Simulation summary

formula; system; functional; remark; result
α-cristobalite SiO2(101) with 4.9 single silanols per nm²; "band of the rock of CH3 bonded to N (the 4th highest in wavenumber of 5 such; 4 modes per cell) at the reacting site after the step O-H* + SiMe2(NMe2)2 → O-SiMe(NMe2)2* + CH4, 1.6 nm² cell"; DFT-PBEsol; "not checked against measurements; the product may have lower forms; rough, from few k-points"; infrared intensity (per cell, summed over both in-plane directions) 12 km/mol
hydrogen-terminated silicon (100)-(2×1) with one hydrogen atom at each end of every dimer; band of the antisymmetric deformation of CH3 bonded to C (2 modes per cell) at the reacting site after the step Si-H* + Si(nPr)(OMe)3 → Si-Si(nPr)(OMe)2* + MeOH, computational cell 1.2 nm² in area; DFT-PBEsol; "not checked against measurements; the product may have lower forms"; infrared intensity (per cell, field normal to the surface) 2.8 km/mol